Simulation summary

PBE predicts that InGa2Al3N6 [Cm] has a cell length a of 11.88 Å, a b of 3.223 Å and a unit-cell edge length c of 7.670 Å. r2SCAN predicts that the neutral point defect V_C (site 1 of 2) in triclinic GeSi₉C₂ [No. 1] (24-atom supercell, elemental reference states) has a formation energy of 0.72 eV. PBEsol predicts that triclinic Cd₃Zn₂S₃TeSe [No. 1] has an atomic volume of 24.6 Å³/atom. LDA gives a (1 1 0)-oriented surface of monoclinic CoAl₇ [No. 10] (12.1 Å thin film) a work function of 4.13 eV.